Calculated properties

Zn4BeS5 (I-4m2, tetragonal)
functional: r2SCAN
per cent change in a-axis length for a unit-cell volume change of 1 per cent: 0.35
Δc/c0 in percent at a ΔV/V0 of 1%: 0.30

Al2BiAs (I-42d, tetragonal)
functional: r2SCAN
refractive index for light polarized perpendicular to the c axis: 3.320
nc: 3.335

Ba2LaRuO6 (C2/m)
functional: r2SCAN
vibrational Helmholtz energy A_vib at 50 K: 50 meV atom⁻¹
vibrational Helmholtz energy A_vib at 100 K: 47 meV atom⁻¹
vibrational Helmholtz energy A_vib at 200 K: 32 meV atom⁻¹
vibrational Helmholtz energy A_vib at 298 K: 8 meV atom⁻¹
vibrational Helmholtz energy A_vib at 600 K: -104 meV atom⁻¹
vibrational Helmholtz energy A_vib at 1000 K: -309 meV atom⁻¹

La2CoPtO6 (P21/c, monoclinic)
functional: r²SCAN+U
largest phonon frequency in the Brillouin zone: 640 cm-1
highest Γ-point LO phonon wavenumber: 621 cm-1
phonon band centre: 305 cm-1
Debye temperature from the first moment of the phonon density of states: 586 K
largest gap in the phonon spectrum: 33 cm-1
vibrational zero-point energy: 56.8 meV atom⁻¹

YZnGa (P63/mmc, hexagonal)
functional: r2SCAN
per cent change in a-axis length for a unit-cell volume change of 1 per cent: 0.22
Δc/c0 in percent at a ΔV/V0 of 1%: 0.55

AgScF4 (P21/c), holes
functional: HSE06+SOC
thermoelectric power (TEP) at 900 K with doping of 1e+18 per cubic centimetre: 799 μV K⁻¹
thermoelectric power (TEP) at 900 K with doping of 1e+19 per cubic centimetre: 601 μV K⁻¹
thermoelectric power (TEP) at 900 K with doping of 1e+20 per cubic centimetre: 403 μV K⁻¹
thermoelectric power (TEP) at 900 K with doping of 1e+21 per cubic centimetre: 208 μV K⁻¹

ScTaO4 (P21/c, monoclinic), at 600 K
functional: r2SCAN
median phonon mean free path for heat conduction: 6.9 nm
median velocity of the phonons responsible for heat conduction: 3.2 km/s
median heat-carrier lifetime: 2.2 ps

LiGa(NH2)4 (P21, monoclinic)
functional: r²SCAN+rVV10
calculated band gap Eg: 3.51 eV

CdGeAsP (Cc), at 300 K
functional: r2SCAN
intragranular κ_lat along the a axis (grain size 100 nm): 3.4 W/(m·K)
b-axis lattice thermal conductivity of a single 100 nm grain: 3.1 W/(m·K)
c-axis lattice thermal conductivity of a single 100 nm grain: 3.1 W/(m·K)

LaAg2BiO2S2 (P4mm, tetragonal)
functional: r2SCAN
remark: without LO-TO splitting
top zone-centre optical mode: 452 cm-1

SrZrN2 (R-3m, rhombohedral), electron carriers
functional: r²SCAN+SOC
remark: The undoped crystal's own electrons and holes change the coefficient by 10 μV/K or more up to 10¹⁸ per cm³ at 600 K and up to 10¹⁹ at 900 K, and the second set's often at heavier doping and lower temperature too. Those values hang on the gap, and on giving electrons and holes the same relaxation time. r2SCAN usually makes a gap too narrow. HSE06 gives these bands a gap of 1.15 eV
peak thermoelectric power factor per relaxation time at 300 K: 9.7 ×10¹⁰ W/(m K² s)
peak thermoelectric power factor per relaxation time at 600 K: 26 ×10¹⁰ W/(m K² s)
peak thermoelectric power factor per relaxation time at 900 K: 47 ×10¹⁰ W/(m K² s)

Na2B2Se7 (C2/c, monoclinic)
functional: r2SCAN
optical dielectric constant: 5.52
ionic permittivity: 6.05
index of refraction: 2.35
linear birefringence: 0.640
below-gap reflectance: 0.162
electronic dipole polarizability: 37.9 Å³ per formula unit

BaCdP2O7 (P-1, triclinic), positive charge carriers (holes)
functional: HSE06+SOC
remark: The holes are so heavy that they may hop rather than move in bands, which the calculation assumes
thermoelectric power (TEP) at 600 K with doping of 1e+18 per cubic centimetre: 799 μV K⁻¹
thermoelectric power (TEP) at 600 K with doping of 1e+19 per cubic centimetre: 600 μV K⁻¹
thermoelectric power (TEP) at 600 K with doping of 1e+20 per cubic centimetre: 402 μV K⁻¹
thermoelectric power (TEP) at 600 K with doping of 1e+21 per cubic centimetre: 205 μV K⁻¹

Li3BN2 (P21/c)
functional: r2SCAN
remark: without LO-TO splitting
top zone-centre optical mode: 1770 cm-1

ordered Hg0.5Zn0.5Te (I-42d, tetragonal)
functional: r²SCAN+rVV10
mass-specific isochoric heat capacity at 298 K: 0.186 J/(g K)

MoO3 (Pc, monoclinic)
functional: r²SCAN and r²SCAN+rVV10
remark: signs depend on the cell's orientation
electro-optic coefficient r31: -1.65 pm/V
electro-optic coefficient r23: -0.82 pm/V
electro-optic coefficient r51: 0.19 pm/V
electro-optic coefficient r21: -0.03 pm/V

AgCuFe2O4 (P-6m2, hexagonal), at 300 K
functional: r²SCAN+U
intragranular κ_lat along the a axis (grain size 100 nm): 9.8 W/(m·K)
b-axis lattice thermal conductivity of a single 100 nm grain: 9.8 W/(m·K)
c-axis lattice thermal conductivity of a single 100 nm grain: 13 W/(m·K)

K2Ti(IO3)6 (R-3, rhombohedral)
functional: r2SCAN
strongest infrared line wavenumber: 620 cm-1
highest infrared intensity among the vibrational modes: 8790 km/mol
sum of IR intensities: 25809 km/mol
highest infrared-active longitudinal optical mode frequency: 830 cm-1

Ni3Pt (I4/mmm)
functional: r2SCAN
nickel phonon band centre: 196 cm-1
platinum phonon band centre: 125 cm-1

LaAlH6 (R-3m)
functional: r2SCAN
remark: has imaginary modes
optical dielectric constant: 5.54
index of refraction: 2.35
linear birefringence: 0.033
below-gap reflectance: 0.163
electronic dipole polarizability: 11.1 Å³ per formula unit
highest infrared-active longitudinal optical mode frequency: 1576 cm-1

Sr4N2Se (Cmcm, orthorhombic)
functional: r2SCAN
per-axis rms displacement of Sr atoms from equilibrium at 0 K: 0.044 Å
per-axis rms displacement of N atoms from equilibrium at 0 K: 0.070 Å
per-axis rms displacement of Se atoms from equilibrium at 0 K: 0.046 Å

ZnHfN2 (I41/amd, tetragonal), electron carriers
functional: r²SCAN+SOC
thermoelectric power (TEP) at 600 K with doping of 1e+18 per cubic centimetre: -528 μV K⁻¹
thermoelectric power (TEP) at 600 K with doping of 1e+19 per cubic centimetre: -332 μV K⁻¹
thermoelectric power (TEP) at 600 K with doping of 1e+20 per cubic centimetre: -151 μV K⁻¹
thermoelectric power (TEP) at 600 K with doping of 1e+21 per cubic centimetre: -44 μV K⁻¹

SrV2O(PO4)2 (Pnma, orthorhombic)
functional: r²SCAN+U
largest phonon frequency in the Brillouin zone: 1243 cm-1
highest Γ-point LO phonon wavenumber: 1243 cm-1
phonon band centre: 467 cm-1
Debye temperature from the first moment of the phonon density of states: 896 K
largest gap in the phonon spectrum: 286 cm-1
vibrational zero-point energy: 86.9 meV atom⁻¹

Sc4Ti3O12 (P1, triclinic)
functional: r2SCAN
calculated band gap Eg: 3.31 eV